NiO (R-3m)
functional: SCAN
largest spin moment on one atom: 1.569 μB
expt.: ordered moment 2 μB (rhombohedral, for Ni, neutron diffraction)

CrHf3N4 (C2/m)
functional: optB86b-vdW
remark: doubtful: it includes the strain energy of another functional's geometry
formation energy: -1.62 eV/atom

PtMnAs (F-43m), no spin
functional: DFT (PBE)
remark: doubtful
density of states within about 0.4 eV of the Fermi level: 2.319 states/eV per atom

ordered W0.5Mo0.5Se2, atomically thin sheet, +2.25% uniaxial strain along a shortest lattice vector, other dimensions held
functional: DFT (PBEsol)
ionization potential: 5.30 eV

Cu4CdZnO6 (Cm)
functional: DFT (PBE)
volume: 12.8 Å³/atom

InGa2P3 (C222)
functional: PET-OMat-S+D3(BJ) (machine-learned potential)
lowest optical phonon at the zone centre (negative if imaginary): 66.80 cm⁻¹

Co9WTa2 (R3m)
functional: r2SCAN meta-GGA
density of states within about 0.4 eV of the Fermi level: 0.819 states/eV per atom

Ni2LaLiF8 (I422)
functional: PBE+U
largest spin moment on one atom: 1.840 μB

WNb4CN4 (R3m)
functional: DFT (PBE)
calculated band gap: 0.00 eV

MnSi (P63/mmc), started as wurtzite
functional: SevenNet-l3i5 (machine-learned potential)
energy relative to the P213 structure: 699.8 meV/atom

ordered In0.75Ga0.25P (Pmm2), +3% biaxial strain in the (001) plane
functional: DFT (PBEsol)
volume: 24.6 Å³/atom

InCdScO4 (R3m)
functional: DFT-LDA
hole mass (harmonic mean over directions): 2.002 m_e
shear modulus (Hill average): 37.98 GPa
Young's modulus (Hill average): 105.6 GPa
elastic constant C11: 227.8 GPa
elastic constant C12: 152.3 GPa